SnCdPb$_{2}$Te$_{4}$ (R3m) | DFT (PBEsol) | shear modulus (VRH average): 19.35 GPa | VRH Young's modulus: 51.18 GPa | second-order elastic constant C$_{11}$: 74.22 GPa | second-order elastic constant C$_{12}$: 33.42 GPa | second-order elastic constant C$_{13}$: 38.20 GPa | second-order elastic constant C$_{33}$: 65.18 GPa
La$_{2}$Y$_{2}$PSbBi$_{2}$ (P2/m) | PET-MAD-S 1.6 (machine-learned potential) | shear modulus (VRH average): 31.77 GPa | VRH Young's modulus: 79.29 GPa | frequency of the highest optical mode at Γ in the computed cell: 214.9 cm-1 | La$_{4}$PSbBi$_{2}$–Y$_{4}$PSbBi$_{2}$ mixing energy (P2/m endmembers as reference): 16.20 meV per atom | ν$_{VRH}$: 0.248 | polycrystalline longitudinal sound velocity: 3.745 km/s
TaVMoIr (F-43m) | PET-OMat-S (machine-learned potential) | shear modulus (VRH average): 93.60 GPa | VRH Young's modulus: 248.4 GPa | second-order elastic constant C$_{11}$: 373.3 GPa | second-order elastic constant C$_{12}$: 172.6 GPa | second-order elastic constant C$_{44}$: 89.36 GPa | ν$_{VRH}$: 0.327
Cu$_{2}$RhPt (Fm$\bar{3}$m) | MACE-MPA-0 (machine-learned potential) | shear modulus (VRH average): 45.75 GPa | VRH Young's modulus: 126.4 GPa | second-order elastic constant C$_{11}$: 187.8 GPa | second-order elastic constant C$_{12}$: 173.2 GPa | second-order elastic constant C$_{44}$: 119.6 GPa | ν$_{VRH}$: 0.382
Ag$_{3}$NO$_{3}$S (R3c) | MACE-MPA-0 (machine-learned potential) | shear modulus (VRH average): 12.16 GPa | VRH Young's modulus: 31.74 GPa | second-order elastic constant C$_{11}$: 51.76 GPa | second-order elastic constant C$_{12}$: 12.88 GPa | second-order elastic constant C$_{13}$: 20.49 GPa | second-order elastic constant C$_{33}$: 34.18 GPa
YInNa$_{2}$I$_{6}$ (R3) | DFT (PBEsol) | shear modulus (VRH average): 4.59 GPa | VRH Young's modulus: 12.44 GPa | second-order elastic constant C$_{11}$: 19.11 GPa | second-order elastic constant C$_{12}$: 10.96 GPa | second-order elastic constant C$_{13}$: 11.84 GPa
Ag$_{4}$Pt$_{4}$Pd (I4/mmm) | MACE-MPA-0 (machine-learned potential) | shear modulus (VRH average): 44.64 GPa | VRH Young's modulus: 121.3 GPa | second-order elastic constant C$_{11}$: 219.3 GPa | second-order elastic constant C$_{12}$: 90.74 GPa | second-order elastic constant C$_{13}$: 124.2 GPa | second-order elastic constant C$_{33}$: 178.0 GPa
Hf2CdC (R3m) | PET-OMAD-S (machine-learned potential) | shear modulus (VRH average): 54.85 GPa | VRH Young's modulus: 141.2 GPa | second-order elastic constant C$_{11}$: 220.2 GPa | second-order elastic constant C$_{12}$: 82.25 GPa | second-order elastic constant C$_{13}$: 57.63 GPa | second-order elastic constant C$_{33}$: 170.9 GPa
BiAuSrBa (F$\bar{4}$3m) | PET-MAD-S 1.6 (machine-learned potential) | shear modulus (VRH average): 12.85 GPa | VRH Young's modulus: 34.04 GPa | second-order elastic constant C$_{11}$: 66.21 GPa | second-order elastic constant C$_{12}$: 15.31 GPa | second-order elastic constant C$_{44}$: 7.83 GPa | ν$_{VRH}$: 0.324
K2AlH5 (P4/mmm) | SevenNet-0 (machine-learned potential) | shear modulus (VRH average): 10.73 GPa | VRH Young's modulus: 26.50 GPa | second-order elastic constant C$_{11}$: 30.06 GPa | second-order elastic constant C$_{12}$: 3.05 GPa | second-order elastic constant C$_{13}$: 8.57 GPa | second-order elastic constant C$_{33}$: 59.44 GPa
AlGa$_{2}$InSb$_{4}$ (P3m1) | DFT (PBEsol) | shear modulus (VRH average): 24.95 GPa | VRH Young's modulus: 63.78 GPa | second-order elastic constant C$_{11}$: 83.55 GPa | second-order elastic constant C$_{12}$: 33.75 GPa | second-order elastic constant C$_{13}$: 24.76 GPa | second-order elastic constant C$_{33}$: 98.29 GPa
LaCeTiAlO6 (R3) | MACE-MPA-0 (machine-learned potential) (remark: doubtful: the cell is unstable against strain in DFT) | shear modulus (VRH average): 57.63 GPa | VRH Young's modulus: 156.1 GPa | ν$_{VRH}$: 0.354 | polycrystalline longitudinal sound velocity: 6.307 km/s | speed of sound (shear waves, polycrystal): 2.997 km/s | Θ$_{D}$ (elastic): 442.9 K
PbSrCl$_{4}$ (R$\bar{3}$m), 1 + 1 superlattice | PET-OMat-S (machine-learned potential) | shear modulus (VRH average): 11.94 GPa | VRH Young's modulus: 32.20 GPa | ν$_{VRH}$: 0.349 | polycrystalline longitudinal sound velocity: 3.525 km/s | speed of sound (shear waves, polycrystal): 1.699 km/s | Θ$_{D}$ (elastic): 184.6 K
Sr$_{3}$As$_{2}$P (P$\bar{6}$2m) | PET-OMAD-S (machine-learned potential) | shear modulus (VRH average): 24.63 GPa | VRH Young's modulus: 61.95 GPa | second-order elastic constant C$_{11}$: 71.82 GPa | second-order elastic constant C$_{12}$: 30.40 GPa | second-order elastic constant C$_{13}$: 26.82 GPa | second-order elastic constant C$_{33}$: 71.70 GPa
NbK$_{2}$AsO$_{6}$ (Fm$\bar{3}$m) | DFT (PBEsol) | shear modulus (VRH average): 135.7 GPa | VRH Young's modulus: 328.3 GPa | second-order elastic constant C$_{11}$: 391.9 GPa | second-order elastic constant C$_{12}$: 87.02 GPa | second-order elastic constant C$_{44}$: 125.5 GPa
Hg$_{2}$AgBSe$_{3}$S (Pmn2$_{1}$) | DFT (PBEsol) | shear modulus (VRH average): 19.95 GPa | VRH Young's modulus: 54.07 GPa | frequency of the highest optical mode at Γ in the computed cell: 641.5 cm-1 | AgHg$_{2}$BS$_{4}$–AgHg$_{2}$BSe$_{4}$ mixing energy (Pmn21 endmembers as reference): -5.809 meV per atom | ν$_{VRH}$: 0.355 | polycrystalline longitudinal sound velocity: 3.501 km/s
NiYLiSi (F$\bar{4}$3m) | MACE-MPA-0 (machine-learned potential) | shear modulus (VRH average): 57.80 GPa | VRH Young's modulus: 146.0 GPa | second-order elastic constant C$_{11}$: 169.1 GPa | second-order elastic constant C$_{12}$: 69.28 GPa | second-order elastic constant C$_{44}$: 63.75 GPa | ν$_{VRH}$: 0.263
Sn$_{4}$S$_{5}$ (I4/m) | PET-OMAD-S (machine-learned potential) | shear modulus (VRH average): 20.55 GPa | VRH Young's modulus: 54.46 GPa | second-order elastic constant C$_{11}$: 87.82 GPa | second-order elastic constant C$_{12}$: 27.11 GPa | second-order elastic constant C$_{13}$: 30.87 GPa | second-order elastic constant C$_{33}$: 120.0 GPa
SnAuBa (Imm2) | PET-OMat-S (machine-learned potential) | shear modulus (VRH average): 22.32 GPa | VRH Young's modulus: 56.73 GPa | ν$_{VRH}$: 0.271 | polycrystalline longitudinal sound velocity: 2.922 km/s | speed of sound (shear waves, polycrystal): 1.639 km/s | Θ$_{D}$ (elastic): 174.4 K
ReRb$_{2}$CsO$_{4}$ (I$\bar{4}$) | MACE-MPA-0+D3(BJ) (machine-learned potential) | shear modulus (VRH average): 11.91 GPa | VRH Young's modulus: 31.98 GPa | second-order elastic constant C$_{11}$: 71.42 GPa | second-order elastic constant C$_{12}$: 26.72 GPa | second-order elastic constant C$_{13}$: 24.37 GPa | second-order elastic constant C$_{33}$: 34.21 GPa
GaLiSTe (I2$_{1}$2$_{1}$2$_{1}$) | PET-OMAD-S (machine-learned potential) | shear modulus (VRH average): 17.52 GPa | VRH Young's modulus: 45.08 GPa | ν$_{VRH}$: 0.287 | polycrystalline longitudinal sound velocity: 3.779 km/s | speed of sound (shear waves, polycrystal): 2.066 km/s | Θ$_{D}$ (elastic): 238.1 K
Ga$_{2}$BaSe$_{2}$Te$_{2}$ (Cccm) | DFT (PBEsol) | shear modulus (VRH average): 15.61 GPa | VRH Young's modulus: 39.27 GPa | ν$_{VRH}$: 0.258 | polycrystalline longitudinal sound velocity: 3.028 km/s | speed of sound (shear waves, polycrystal): 1.730 km/s
HgSrBaSb$_{2}$ (Cmc2$_{1}$) | PET-OMat-S (machine-learned potential) | shear modulus (VRH average): 13.88 GPa | VRH Young's modulus: 35.37 GPa | ν$_{VRH}$: 0.275 | polycrystalline longitudinal sound velocity: 2.699 km/s | speed of sound (shear waves, polycrystal): 1.504 km/s | Θ$_{D}$ (elastic): 150.7 K
Ba2Y2O5 (Ima2) | MACE-MPA-0 (machine-learned potential) | shear modulus (VRH average): 37.65 GPa | VRH Young's modulus: 98.23 GPa | frequency of the highest optical mode at Γ in the computed cell: 605.0 cm-1 | ν$_{VRH}$: 0.305 | polycrystalline longitudinal sound velocity: 5.124 km/s | speed of sound (shear waves, polycrystal): 2.716 km/s
GaZnTiHf (I$\bar{4}$m2) | PET-MAD-S 1.6 (machine-learned potential) | shear modulus (VRH average): 60.36 GPa | VRH Young's modulus: 153.1 GPa | second-order elastic constant C$_{11}$: 173.7 GPa | second-order elastic constant C$_{12}$: 72.62 GPa | second-order elastic constant C$_{13}$: 83.15 GPa | second-order elastic constant C$_{33}$: 165.7 GPa
Cd$_{2}$Ca$_{3}$As$_{4}$ (C2/m) | PET-OMat-S (machine-learned potential) | shear modulus (VRH average): 21.19 GPa | VRH Young's modulus: 54.60 GPa | ν$_{VRH}$: 0.288 | polycrystalline longitudinal sound velocity: 3.844 km/s | speed of sound (shear waves, polycrystal): 2.097 km/s | Θ$_{D}$ (elastic): 239.2 K
WMoRuPt (Pmmm) | PET-OMAD-S (machine-learned potential) | shear modulus (VRH average): 158.1 GPa | VRH Young's modulus: 401.3 GPa | ν$_{VRH}$: 0.269 | polycrystalline longitudinal sound velocity: 5.543 km/s | speed of sound (shear waves, polycrystal): 3.115 km/s | Θ$_{D}$ (elastic): 421.5 K
ordered In$_{0.5}$Al$_{0.5}$Te (I4/mcm) | DFT (PBEsol) | shear modulus (VRH average): 18.58 GPa | VRH Young's modulus: 45.76 GPa | ν$_{VRH}$: 0.232 | polycrystalline longitudinal sound velocity: 3.057 km/s | speed of sound (shear waves, polycrystal): 1.806 km/s | Θ$_{D}$ (elastic): 194.0 K
Na$_{5}$F$_{4}$Br (I4/m) | PET-MAD-S 1.6 (machine-learned potential) | shear modulus (VRH average): 20.33 GPa | VRH Young's modulus: 51.76 GPa | second-order elastic constant C$_{11}$: 77.13 GPa | second-order elastic constant C$_{12}$: 29.76 GPa | second-order elastic constant C$_{13}$: 15.02 GPa | second-order elastic constant C$_{33}$: 70.67 GPa
KPd2H (Fd-3m) | MACE-MPA-0 (machine-learned potential) | shear modulus (VRH average): 16.63 GPa | VRH Young's modulus: 45.73 GPa | second-order elastic constant C$_{11}$: 79.68 GPa | second-order elastic constant C$_{12}$: 51.74 GPa | second-order elastic constant C$_{44}$: 18.68 GPa | ν$_{VRH}$: 0.375
Co$_{4}$PdPt (F$\bar{4}$3m) | EAM (force field) | shear modulus (VRH average): 74.63 GPa | VRH Young's modulus: 200.0 GPa | second-order elastic constant C$_{11}$: 284.3 GPa | second-order elastic constant C$_{12}$: 170.4 GPa | second-order elastic constant C$_{44}$: 89.47 GPa | frequency of the highest optical mode at Γ in the computed cell: 458.1 cm-1
ordered AlP$_{0.8}$Sb$_{0.2}$ (Imm2) | GFN1-xTB (tight binding) | shear modulus (VRH average): 34.08 GPa | VRH Young's modulus: 88.18 GPa | ν$_{VRH}$: 0.294 | Vickers hardness (empirical model): 5.146 GPa | polycrystalline longitudinal sound velocity: 6.366 km/s | speed of sound (shear waves, polycrystal): 3.441 km/s